optB88-vdW//rev-vdW-DF2 gives the reaction Al(CH3CH(CH2)CH3)2(EtCp)* → Al(CH3CH(CH2)CH3)2* + (EtCp)* on Al-terminated RuAl(100) (remark: this method puts whole depositions too far uphill) a ΔE_rxn (species adsorbed separately) of 0.09 eV. rev-vdW-DF2//r²SCAN+rVV10 gives the etch step *NbO + *F → NbOF(g) (the Nb is an adatom, and takes F from the terrace) on Nb(110) at a terrace loading of 0.8 F/nm² (1.23 nm² supercell) (remark: not checked against measurements; its electronic state is in doubt; the open-shell product is less sure) a net reaction energy after product desorption of 5.04 eV. rev-vdW-DF2//r²SCAN+rVV10 predicts that the reaction O-SiMe3* + O → O-SiMe2(CH2)* + OH (hydrogen abstraction by a radical; following O-H* + SiMe3(NMe2) → O-SiMe3* + HNMe2; the grafted Si is bonded to one O of the surface) on α-cristobalite SiO₂(101) with single silanols (one OH per surface Si) at 4.9 per nm² (1.63 nm² supercell) (remark: not checked against measurements; its electronic state is in doubt) has a reaction energy excluding product desorption (separated reactants to adsorbed products) of -0.32 eV and a desorption energy of the gaseous product of 0.18 eV. HSE06-D3(BJ)//r²SCAN+rVV10 gives the etch step PF3(g) → F (on 1 Si) + PF2 (on 1 Si) (PF3 breaking its P-F bond) on adsorbate-free Si(100)-p(2×2) with tilted Si–Si dimers (cell area 1.18 nm²) (remark: not checked against measurements; its electronic state is in doubt) an energy change on forming the product from the separated reactants of -1.71 eV. r²SCAN+rVV10//rev-vdW-DF2 gives the reaction HCOOH* → HCOO* + H* on Rh(111) precovered with 9.9 CO per nm² (1.01 nm² cell) (remark: not checked against measurements; the slab's lower magnetic state isn't used) a ΔE_rxn (species adsorbed separately) of 0.15 eV. optB88-vdW//rev-vdW-DF2 gives the surface step TaI₅* + SiI₃* → TaI₄* + SiI₄* on the silicon-terminated (10-12) face of TaSi₂ (remark: this method puts whole depositions too far uphill) a ΔE_rxn (species adsorbed separately) of 0.35 eV. rev-vdW-DF2 gives SiH₃Cl* → SiH₂Cl* + H* on the Si-terminated tetragonal MoSi₂(112) surface (remark: not checked against measurements) a ΔE_rxn (species adsorbed separately) of -1.08 eV. optB88-vdW//rev-vdW-DF2 predicts that the reaction Mo((CH3)3CNH)(NH)* → Mo((CH3)3CNH)N* + H* on Mo/N-terminated β-Mo2N(001) (remark: this method puts whole depositions too far uphill) has a ΔE_rxn (species adsorbed separately) of 0.23 eV.